Calculated properties

[PBE+D3(BJ)] SnSSe (P3m1), neutral sulfur vacancy (V_S) (site 2 of 2), pure-element reservoirs, 24-atom supercell: energy of formation = 1.79 eV
[DFT-PBEsol] Hf2CN (R-3m), zirconium substitutional on hafnium (Zr_Hf) (next to 3 C and 3 N), biaxially strained by -0.5% in the (0001) plane ({111} in cubic notation), substituted fraction 1/16: energy of substitution = 0.15 eV
[HSE06@PBE] YAgSe2(11-20) slab (P3m1), 6.2 Å slab: E_vac − E_CBM = 3.37 eV
[DFT-PBE] FeNiSi4 (R-3m), chromium substitutional on iron (Cr_Fe), 1 in every 4 substituted: unit-cell edge length a = 3.795 angstrom, c-axis length = 19.10 angstrom, mean distance between the dopant and its 8 nearest neighbours = 2.410 angstrom, ΔV/V (per-atom volumes) = 1.202 %
[DFT-PBE] CdIn3 (P63/mmc): cell volume per atom = 26.3 Å³ per atom
[rVV10] ThB12 (Fm-3m), (001) surface, 3.8 Å film: vacuum work function = 5.02 eV
[DFT-HSE06] zinc blende CdO: calculated band-gap energy = 0.99 eV; vs lab value: CdO (phase not stated): band gap 0.84 eV (100 K, indirect, thermoreflectance)
[DFT-PBE] AuBe5-type ZrNi5 (F-43m), niobium substitutional on zirconium (Nb_Zr), 1 in every 4 substituted (remark: doubtful): electronic DOS in a window of about ±0.4 eV centered on the Fermi energy = 1.099 states/eV per atom, spin polarization around the Fermi energy = -2.05 %, total magnetic moment per cell = 0.232 Bohr magnetons
[PBE0@PBE] HfSiO4(010) slab (Cmmm), 6.5 Å slab: E_vac − E_CBM = 4.37 eV
[LAK] PbSbS2Br(100) slab (C2/m), 20.5 Å slab (remark: doubtful: it includes the strain energy of another functional's geometry): surface energy γ = 0.18 J m-2
[rVV10] SnGeF4 (P21): formation energy = -2.33 eV atom⁻¹
[MS2] CdBe3S3Se (P3m1), arsenic substitutional on sulfur (As_S) (site 1 of 3), 1 in every 12 substituted (remark: doubtful: it includes the strain energy of another functional's geometry): energy of substitution = 2.34 eV